Computed values

* CH8N3O4PS (C2/c): r2SCAN+rVV10 shifted to the HSE06 gap E_onset (direct absorption, α = 1/μm) 5.28 eV, theoretical onset–gap separation (E_onset − E_gap) 0.38 eV, E_onset (direct absorption, α = 10/μm) 5.47 eV, coefficient of direct absorption for 589 nm light 0.00 per μm, ideal solar cell efficiency for a 0.5 μm thick absorber with direct absorption only 0.0 %
* BaMgSbF7 (P2_1/c): r2SCAN shifted to the HSE06 gap E_onset (direct absorption, α = 1/μm) 6.23 eV, theoretical onset–gap separation (E_onset − E_gap) 0.05 eV, E_onset (direct absorption, α = 10/μm) 6.37 eV, coefficient of direct absorption for 589 nm light 0.00 per μm, ideal solar cell efficiency for a 0.5 μm thick absorber with direct absorption only 0.0 %
* ZnInCl3 (P1): r2SCAN+rVV10 shifted to the HSE06 gap E_onset (direct absorption, α = 1/μm) 3.99 eV, theoretical onset–gap separation (E_onset − E_gap) 0.05 eV, E_onset (direct absorption, α = 10/μm) 4.31 eV, coefficient of direct absorption for 589 nm light 0.00 per μm, ideal solar cell efficiency for a 0.5 μm thick absorber with direct absorption only 0.0 %
* C5H5N3O (P21/c): r2SCAN+rVV10 shifted to the HSE06 gap E_onset (direct absorption, α = 1/μm) 4.44 eV, theoretical onset–gap separation (E_onset − E_gap) 0.22 eV, E_onset (direct absorption, α = 10/μm) 5.16 eV, coefficient of direct absorption for 589 nm light 0.00 per μm, ideal solar cell efficiency for a 0.5 μm thick absorber with direct absorption only 0.0 %
* C10H10O2S2 (P2_1): r2SCAN+rVV10 shifted to the HSE06 gap E_onset (direct absorption, α = 1/μm) 4.39 eV, theoretical onset–gap separation (E_onset − E_gap) 0.16 eV, E_onset (direct absorption, α = 10/μm) 4.41 eV, coefficient of direct absorption for 589 nm light 0.00 per μm, ideal solar cell efficiency for a 0.5 μm thick absorber with direct absorption only 0.0 %
* KY(TeO3)2 (Pnma): r2SCAN shifted to the HSE06 gap E_onset (direct absorption, α = 1/μm) 4.61 eV, theoretical onset–gap separation (E_onset − E_gap) 0.37 eV, E_onset (direct absorption, α = 10/μm) 4.86 eV, coefficient of direct absorption for 589 nm light 0.00 per μm, ideal solar cell efficiency for a 0.5 μm thick absorber with direct absorption only 0.0 %
* CaFeZrNbO7 (Cc): r2SCAN+U shifted to the HSE06 gap E_onset (direct absorption, α = 1/μm) 3.85 eV, theoretical onset–gap separation (E_onset − E_gap) 0.11 eV, E_onset (direct absorption, α = 10/μm) 4.55 eV, coefficient of direct absorption for 589 nm light 0.00 per μm, ideal solar cell efficiency for a 0.5 μm thick absorber with direct absorption only 0.3 %
* CsMgZnCl5 (C2/c): r2SCAN+rVV10 shifted to the HSE06 gap E_onset (direct absorption, α = 1/μm) 5.90 eV, theoretical onset–gap separation (E_onset − E_gap) 0.06 eV, E_onset (direct absorption, α = 10/μm) 6.59 eV, coefficient of direct absorption for 589 nm light 0.00 per μm, ideal solar cell efficiency for a 0.5 μm thick absorber with direct absorption only 0.0 %
* C24H12Br2F8N6O2 (P-1): r2SCAN+rVV10 shifted to the HSE06 gap E_onset (direct absorption, α = 1/μm) 2.99 eV, theoretical onset–gap separation (E_onset − E_gap) 0.00 eV, E_onset (direct absorption, α = 10/μm) 3.67 eV, coefficient of direct absorption for 589 nm light 0.00 per μm, ideal solar cell efficiency for a 0.5 μm thick absorber with direct absorption only 3.2 %
* K2WOCl5 (I4mm): r2SCAN+U+rVV10 shifted to the HSE06 gap E_onset (direct absorption, α = 1/μm) 3.12 eV, theoretical onset–gap separation (E_onset − E_gap) 0.39 eV, E_onset (direct absorption, α = 10/μm) 3.17 eV, coefficient of direct absorption for 589 nm light 0.00 per μm, ideal solar cell efficiency for a 0.5 μm thick absorber with direct absorption only 3.1 %
* C6H4Br2ClN (P2_1/c): r2SCAN+rVV10 shifted to the HSE06 gap E_onset (direct absorption, α = 1/μm) 4.28 eV, theoretical onset–gap separation (E_onset − E_gap) 0.18 eV, E_onset (direct absorption, α = 10/μm) 4.42 eV, coefficient of direct absorption for 589 nm light 0.00 per μm, ideal solar cell efficiency for a 0.5 μm thick absorber with direct absorption only 0.0 %
* BaYInO4 (P21/c): r2SCAN shifted to the HSE06 gap E_onset (direct absorption, α = 1/μm) 4.58 eV, theoretical onset–gap separation (E_onset − E_gap) 0.39 eV, E_onset (direct absorption, α = 10/μm) 5.40 eV, coefficient of direct absorption for 589 nm light 0.00 per μm, ideal solar cell efficiency for a 0.5 μm thick absorber with direct absorption only 0.0 %
* TlCoCl3 (Pbca): r2SCAN+U shifted to the HSE06 gap E_onset (direct absorption, α = 1/μm) 4.29 eV, theoretical onset–gap separation (E_onset − E_gap) 0.13 eV, E_onset (direct absorption, α = 10/μm) 4.95 eV, coefficient of direct absorption for 589 nm light 0.00 per μm, ideal solar cell efficiency for a 0.5 μm thick absorber with direct absorption only 0.0 %
* NaBi2SbO6 (R3): r2SCAN shifted to the HSE06 gap E_onset (direct absorption, α = 1/μm) 4.44 eV, theoretical onset–gap separation (E_onset − E_gap) 0.09 eV, E_onset (direct absorption, α = 10/μm) 4.45 eV, coefficient of direct absorption for 589 nm light 0.00 per μm, ideal solar cell efficiency for a 0.5 μm thick absorber with direct absorption only 0.0 %
* BiAsO4 (I4_1/a): r2SCAN shifted to the HSE06 gap + SOC E_onset (direct absorption, α = 1/μm) 4.00 eV, theoretical onset–gap separation (E_onset − E_gap) 0.11 eV, E_onset (direct absorption, α = 10/μm) 4.28 eV, coefficient of direct absorption for 589 nm light 0.00 per μm, ideal solar cell efficiency for a 0.5 μm thick absorber with direct absorption only 0.0 %
* InGaSnO5 (P2/m): r2SCAN shifted to the HSE06 gap E_onset (direct absorption, α = 1/μm) 3.76 eV, theoretical onset–gap separation (E_onset − E_gap) 0.51 eV, E_onset (direct absorption, α = 10/μm) 4.74 eV, coefficient of direct absorption for 589 nm light 0.00 per μm, ideal solar cell efficiency for a 0.5 μm thick absorber with direct absorption only 1.0 %
* Cs2PaI5F (I4mm): r2SCAN+rVV10 shifted to the HSE06 gap E_onset (direct absorption, α = 1/μm) 4.09 eV, theoretical onset–gap separation (E_onset − E_gap) 0.87 eV, E_onset (direct absorption, α = 10/μm) 5.33 eV, coefficient of direct absorption for 589 nm light 0.00 per μm, ideal solar cell efficiency for a 0.5 μm thick absorber with direct absorption only 0.2 %
* thorutite (ThTi2O6): r2SCAN shifted to the HSE06 gap E_onset (direct absorption, α = 1/μm) 4.96 eV, theoretical onset–gap separation (E_onset − E_gap) 0.28 eV, E_onset (direct absorption, α = 10/μm) 5.01 eV, coefficient of direct absorption for 589 nm light 0.00 per μm, ideal solar cell efficiency for a 0.5 μm thick absorber with direct absorption only 0.0 %
* C10H10Cl2N2 (C2/c): r2SCAN+rVV10 shifted to the HSE06 gap E_onset (direct absorption, α = 1/μm) 2.98 eV, theoretical onset–gap separation (E_onset − E_gap) 0.02 eV, E_onset (direct absorption, α = 10/μm) 3.09 eV, coefficient of direct absorption for 589 nm light 0.00 per μm, ideal solar cell efficiency for a 0.5 μm thick absorber with direct absorption only 4.7 %
* C22H28N2O4 (P-1): r2SCAN+rVV10 shifted to the HSE06 gap E_onset (direct absorption, α = 1/μm) 3.60 eV, theoretical onset–gap separation (E_onset − E_gap) 0.06 eV, E_onset (direct absorption, α = 10/μm) 3.64 eV, coefficient of direct absorption for 589 nm light 0.00 per μm, ideal solar cell efficiency for a 0.5 μm thick absorber with direct absorption only 0.9 %
* triclinic Ca5(AsO4)3F apatite: r2SCAN shifted to the HSE06 gap E_onset (direct absorption, α = 1/μm) 6.48 eV, theoretical onset–gap separation (E_onset − E_gap) 0.25 eV, E_onset (direct absorption, α = 10/μm) 7.03 eV, coefficient of direct absorption for 589 nm light 0.00 per μm, ideal solar cell efficiency for a 0.5 μm thick absorber with direct absorption only 0.0 %
* C4H22Cl3O10Pr (P-1): r2SCAN+rVV10 shifted to the HSE06 gap (remark: 4f levels left out) E_onset (direct absorption, α = 1/μm) 7.06 eV, theoretical onset–gap separation (E_onset − E_gap) 0.35 eV, E_onset (direct absorption, α = 10/μm) 7.75 eV, coefficient of direct absorption for 589 nm light 0.00 per μm, ideal solar cell efficiency for a 0.5 μm thick absorber with direct absorption only 0.0 %
* KNaB12H12 (P1): r2SCAN shifted to the HSE06 gap E_onset (direct absorption, α = 1/μm) 7.20 eV, theoretical onset–gap separation (E_onset − E_gap) 0.72 eV, E_onset (direct absorption, α = 10/μm) 7.62 eV, coefficient of direct absorption for 589 nm light 0.00 per μm, ideal solar cell efficiency for a 0.5 μm thick absorber with direct absorption only 0.0 %
* BaCuP2O7 (P-1): r2SCAN shifted to the HSE06 gap E_onset (direct absorption, α = 1/μm) 4.36 eV, theoretical onset–gap separation (E_onset − E_gap) 0.04 eV, E_onset (direct absorption, α = 10/μm) 4.60 eV, coefficient of direct absorption for 589 nm light 0.00 per μm, ideal solar cell efficiency for a 0.5 μm thick absorber with direct absorption only 0.0 %